- Co2ZnSn (P4/mmm), (110) surface, 6.4 Å film: MACE-MPA-0 (machine-learned potential) surface formation energy 1.0 J/m^2
- PtSn4 (Ccce), (001) surface, 13.1 Å film: PET-MAD-S 1.6 (machine-learned potential) surface formation energy 0.6 J/m^2
- Se$_2$Sn (Fd$\bar{3}$m, #227), (001) face, 8.3 Å thick film: PBEsol+D3(BJ) (remark: doubtful: it includes the strain energy of another functional's geometry) surface formation energy 0.6 J/m^2
- SiTi (Cmmm, #65), (010) face, 10.5 Å thick film: DFT-LDA (remark: doubtful: it includes the strain energy of another functional's geometry) surface formation energy 1.5 J/m^2
- MoN$_2$W (P3m1, #156), (11$\bar{2}$0) face, 7.3 Å thick film: DFT (PBEsol) surface formation energy 1.6 J/m^2
- AgAlCo (I4mm, #107), (110) face, 12.2 Å thick film: DFT (PBEsol) surface formation energy 1.7 J/m^2
- cotunnite-type CaH$_2$, (010) face, 8.8 Å thick film: SCAN (remark: doubtful: it includes the strain energy of another functional's geometry) surface formation energy 0.7 J/m^2
- AlBN2 (R3m), (11-20) surface, 5.7 Å film: rSCAN (remark: doubtful: it includes the strain energy of another functional's geometry) surface formation energy 0.8 J/m^2
- rock-salt NbC (Fm-3m), (001) surface, 6.7 Å film: SevenNet-0 (machine-learned potential) surface formation energy 1.6 J/m^2 [measured: NbC (Fm-3m): mean surface energy = 2.35 J/m²]
- B$_2$NbTa (Amm2, #38), (010) face, 6.5 Å thick film: SevenNet-l3i5 (machine-learned potential) surface formation energy 3.6 J/m^2
- mohite (Cu$_2$S$_3$Sn), (010) face, 17.2 Å thick film: DFT-LDA (remark: doubtful: it includes the strain energy of another functional's geometry) surface formation energy 0.6 J/m^2
- wurtzite ZnSe (P63mc), (10-10) surface, 3.5 Å film: PBEsol+D3(BJ) (remark: doubtful: it includes the strain energy of another functional's geometry) surface formation energy 0.6 J/m^2 [measured: ZnSe (F-43m): surface energy = 0.6 J/m² ((110) face, fracture energy, fracture experiments)]
- CoNi$_3$Si$_4$ (P2$_1$/m, #11), (100) face, 7.7 Å thick film: MACE-MPA-0 (machine-learned potential) surface formation energy 1.8 J/m^2
- Co$_2$Ge$_2$La (I4/mmm, #139), (101) face, 3.8 Å thick film: MACE-MPA-0 (machine-learned potential) surface formation energy 1.3 J/m^2
- 2H-Ag, (0001) face, 9.7 Å thick film: PET-OMAD-S (machine-learned potential) surface formation energy 1.0 J/m^2 [measured: Ag (Fm-3m): mean surface energy = 1.14 J/m² (crystal-vapor)]
- NiAs-type CuSn (P6$_3$/mmc, #194), (10$\bar{1}$0) face, 3.6 Å thick film: DFT (PBEsol) surface formation energy 0.8 J/m^2